First-principles data

Compound & Symmetry & Case & Theory & Remark & Result \\
\hline
Ti4VCN4 & Immm & +0.8% (001) biaxial strain & GFN1-xTB (tight binding) & - & strain energy 1.568 meV atom⁻¹; average in-plane stress (tensile positive) 3.426 GPa \\
ordered W0.5Mo0.5S1.5Se0.5 & P3m1 & +3% [1-100] uniaxial strain, lateral dimensions fixed & PET-OMat-S+D3(BJ) (machine-learned potential) & - & strain energy 10.02 meV atom⁻¹; σ (uniaxial, tension positive) 5.837 GPa \\
TiMnGa2 & Cmmm & +2.25% (001) biaxial strain & SevenNet-l3i5 (machine-learned potential) & - & strain energy 4.393 meV atom⁻¹; average in-plane stress (tensile positive) 1.957 GPa \\
GeSb2Se4 & - & 2D sheet, -1.6% in-plane biaxial strain & rev-vdW-DF2 & - & strain energy 4.060 meV atom⁻¹; mean normal membrane stress (tension positive) -2.053 N/m \\
ordered W0.75Mo0.25SSe & Pmm2 & biaxially strained by +2% in the (010) plane, cell otherwise fixed & GFN1-xTB (tight binding) & - & strain energy 9.133 meV atom⁻¹; average in-plane stress (tensile positive) 3.917 GPa \\
BiTaSe4 & - & 2D sheet, in-plane uniaxial ε = -1%, ⊥ shortest lattice translation & PET-OMat-S (machine-learned potential) & - & strain energy 0.611 meV atom⁻¹; σ_2D (uniaxial, tensile positive) -0.462 N/m \\
Co3Ag & Pmmm & biaxially strained by +3% in the (001) plane, cell otherwise fixed & PET-OMat-S (machine-learned potential) & - & strain energy 23.86 meV atom⁻¹; average in-plane stress (tensile positive) 9.373 GPa \\
NbWSi4 & Amm2 & +1.2% (010) biaxial strain & PET-OMAD-S (machine-learned potential) & - & strain energy 3.970 meV atom⁻¹; average in-plane stress (tensile positive) 3.669 GPa \\
rutile GeO2 & P42/mnm & +3.38% shear strain between [110] and [001] & GGA-PBEsol & - & strain energy 4.763 meV atom⁻¹; shear stress σ_s 4.797 GPa \\
SnGeO4 & P2/c & -2.4% biaxial strain in the (100) plane & r²SCAN & - & strain energy 13.68 meV atom⁻¹; average in-plane stress (tensile positive) -8.948 GPa \\
Bi4AsO4Br & C2/m & -3% [100] uniaxial strain, lateral dimensions fixed & SevenNet-0 (machine-learned potential) & - & strain energy 5.132 meV atom⁻¹; σ (uniaxial, tension positive) -2.866 GPa \\
half-Heusler ScPdSb & - & biaxially strained by +2.25% in the (110) plane, cell otherwise fixed & SevenNet-l3i5+D3(BJ) (machine-learned potential) & - & strain energy 14.80 meV atom⁻¹; average in-plane stress (tensile positive) 4.712 GPa \\
Co2NiSi6 & P-3m1 & -1.5% biaxial strain in the (0001) plane & GFN1-xTB (tight binding) & - & strain energy 4.893 meV atom⁻¹; average in-plane stress (tensile positive) -3.769 GPa \\
Si3Ge2Sn & Imm2 & +1.2% (001) biaxial strain & PET-OMAD-S (machine-learned potential) & - & strain energy 2.041 meV atom⁻¹; average in-plane stress (tensile positive) 1.166 GPa \\
ordered Si0.125Ge0.875 & Amm2 & +2% [010] uniaxial strain & LDA & - & strain energy 3.388 meV atom⁻¹; σ (uniaxial, tension positive) 2.236 GPa \\
Hf3S4Se2 & P-3m1 & +1% (0001) biaxial strain & PBE+D3(BJ) & - & strain energy 2.082 meV atom⁻¹; average in-plane stress (tensile positive) 1.548 GPa \\
K5AuAs2 & P63/mmc & +0.8% (10-10) biaxial strain & GGA-PBEsol & - & strain energy 0.483 meV atom⁻¹; average in-plane stress (tensile positive) 0.311 GPa \\
BaCaTi2O6 & P4/mmm & +2.25% uniaxial strain along [100] & rigid-ion Morse (force field) & - & strain energy 2.733 meV atom⁻¹; σ (uniaxial, tension positive) 3.136 GPa \\
CoCu & P-6m2 & -0.8% biaxial strain in the (10-10) plane & MEAM (force field) & - & strain energy 1.366 meV atom⁻¹; average in-plane stress (tensile positive) -2.384 GPa \\
ordered ZnGe0.5Si0.5N2 & Pc & +2.4% [001] uniaxial strain & PET-MAD-S 1.6 (machine-learned potential) & - & strain energy 5.516 meV atom⁻¹; σ (uniaxial, tension positive) 6.928 GPa \\
ordered Sn0.25Ge0.75 & R3m & -1% [0001] uniaxial strain & GFN1-xTB (tight binding) & - & strain energy 0.711 meV atom⁻¹; σ (uniaxial, tension positive) -0.888 GPa \\
Ta2Si3C5 & P3m1 & -0.75% [0001] uniaxial strain & MACE-MPA-0 (machine-learned potential) & - & strain energy 0.598 meV atom⁻¹; σ (uniaxial, tension positive) -2.144 GPa \\
δ′-dititanium nitride & - & +2% (100) biaxial strain & PET-MAD-S 1.6 (machine-learned potential) & - & strain energy 10.99 meV atom⁻¹; average in-plane stress (tensile positive) 6.809 GPa \\
Al2NP & P3m1 & +2% (0001) biaxial strain & PET-OMat-S (machine-learned potential) & - & strain energy 7.429 meV atom⁻¹; average in-plane stress (tensile positive) 3.822 GPa \\
ScNi6AsP3 & P-6m2 & +2.4% [0001] uniaxial strain, lateral dimensions fixed & PET-OMAD-S (machine-learned potential) & - & strain energy 5.569 meV atom⁻¹; σ (uniaxial, tension positive) 5.978 GPa \\
ScIn2N3 & Cmc21 & -1% [001] uniaxial strain & GGA-PBEsol & - & strain energy 0.460 meV atom⁻¹; σ (uniaxial, tension positive) -0.958 GPa \\
ordered Ge0.125Si0.875 & P-43m & -2.25% (001) biaxial strain & GGA-PBEsol & - & strain energy 11.00 meV atom⁻¹; average in-plane stress (tensile positive) -3.960 GPa \\
HfSSe & P3m1 & shear strain of +3% between the [1-100] and [11-20] directions & PBE+D3(BJ) & - & strain energy 3.437 meV atom⁻¹; shear stress σ_s 1.603 GPa \\
Na5InSe2S2 & P21 & -0.5% [001] uniaxial strain & PET-MAD-S 1.6 (machine-learned potential) & - & strain energy 0.044 meV atom⁻¹; σ (uniaxial, tension positive) -0.109 GPa \\
HfTa2W2C5 & Imm2 & +1.2% [010] uniaxial strain & SevenNet-l3i5 (machine-learned potential) & - & strain energy 2.365 meV atom⁻¹; σ (uniaxial, tension positive) 5.538 GPa \\
Ge3Sc2Se3Te3 & C2/m & -0.8% [001] uniaxial strain & PET-OMat-S (machine-learned potential) & - & strain energy 0.345 meV atom⁻¹; σ (uniaxial, tension positive) -0.521 GPa \\
GaB3N2P2 & Cm & +2% (001) biaxial strain & PBE+D3(BJ) & doubtful & strain energy 8.419 meV atom⁻¹ \\